crystal	space group	functional	volume [A^3/atom]
lead indium tantalate (Pb2InTaO6)	P4/mmm	MACE-MPA-0 (machine-learned potential)	14.3